With r2SCAN, we obtain for monoclinic calcium pyrovanadate (Ca$_2$V$_2$O$_7$) in C2/m, no. 12 (remark: doubtful) a mean electron effective mass of 2.08 electron masses. Calculations on a substitutional Zn impurity at the Cu site (ZnCu) in tetragonal copper gallium aluminum sulfide Cu$_2$GaAlS$_4$ in I-42m, no. 121 (x_Zn = 6.25%) with HSE06 yield a computed widest gap near the Fermi level of 2.023 eV and a computed gap between filled and empty levels of 0.000 eV. Calculations on a substitutional Tl impurity at the In site (TlIn) in tetragonal barium indium oxide Ba$_3$In$_2$O$_6$ in I4/mmm, no. 139 (1-in-6 replacement) with r2SCAN+SOC (remark: doubtful: it includes the strain energy of another functional's geometry) yield a substitution energy of 2.68 eV. With r2SCAN+rVV10, we obtain for a substitutional Sn impurity at the Ga site (SnGa) in monoclinic cesium gallium sulfide CsGaS$_3$ in P2$_1$/c, no. 14 (1-in-8 replacement) a net spin moment of the cell of 1 μB and a largest spin moment on one atom of 0.188 μB. With HSE12s, we obtain for monoclinic In$_3$Al$_3$P$_5$Sb in Pm, no. 6 a computed widest gap near the Fermi level of 0.810 eV and a computed gap between filled and empty levels of 0.810 eV. Calculations on orthorhombic lanthanum gallium silicide La$_2$GaSi$_5$ in Amm2, no. 38 with HSE12s yield a volume of 20.0 Å³ per atom. Calculations on a neutral Li-on-Zr antisite defect (LiZr) in monoclinic rubidium lithium zirconium telluride Rb$_2$Li$_2$ZrTe$_4$ in C2, no. 5 (relative to the pure elements, supercell of 36 atoms) with SOGGA (remark: doubtful: it includes the strain energy of another functional's geometry) yield a formation energy of 2.39 eV. With r2SCAN, we obtain for tetragonal Pt$_2$CoPdNi$_4$Si$_4$ in I4mm, no. 107 a transverse speed of sound in a polycrystal of 2.719 km/s and an elastic Debye temperature of 394.9 K. Calculations on Sc2Pd2Sn in P4/mbm with r2SCAN yield a lattice constant a of 7.554 Å, a lattice constant c of 3.315 Å, a density of 7.399 g/cm³, a mean distance to the nearest neighbour of 2.774 Å and a mean distance from Sn to its 14 nearest neighbours of 3.185 Å. With r2SCAN, we obtain for the (010) surface of Pd2PtGe2 in Cmc21 (6.8 Å film) a work function of 4.51 eV. Calculations on monoclinic Sr-Mg-Zn compound SrMg$_2$Zn$_9$ in C2/m, no. 12 with r2SCAN yield a lattice constant a of 9.193 Å, a lattice constant b of 5.308 Å and a lattice constant c of 8.918 Å. With r2SCAN, we obtain for monoclinic Nb-Ni-Al compound NbNi$_2$Al$_5$ in C2/m, no. 12 a density of states within about 0.4 eV of the Fermi level of 0.298 states/eV per atom. Calculations on a (11-20)-oriented trigonal Al$_3$BN$_2$P$_2$ surface in P3m1, no. 156 (4.9 Å thick film) with r2SCAN yield an ionization potential of 5.49 eV. With r2SCAN, we obtain for trigonal ZrMo$_2$SiC$_4$ in P3m1, no. 156 a lattice constant a of 3.429 Å, a lattice constant c of 10.13 Å, a density of 5.783 g/cm³, a mean distance to the nearest neighbour of 1.984 Å and a shortest distance between two atoms of 1.859 Å. With HSE06, we obtain for a (100)-oriented monoclinic Sr$_2$GaSbP surface in P2$_1$/m, no. 11 (20.9 Å thick film) (remark: doubtful: it includes the strain energy of another functional's geometry) a surface energy of 0.29 J/m². Calculations on the (10-10) surface of LiOsF6 in R-3 (4.6 Å film) with mBEEF (remark: doubtful: it includes the strain energy of another functional's geometry) yield a surface energy of 0.24 J/m².